DFT results

* GaAs, complex of Si replacing As and a missing Ga atom, charge -2, atom: As with 3 Ga at 2.42 to 2.45 Å, 2.2 Å from the defect: r2SCAN meta-GGA ground-state partial charge on arsenic from Bader analysis -0.55 e, As Bader charge variation ΔQ with respect to the perfect lattice 0.12 e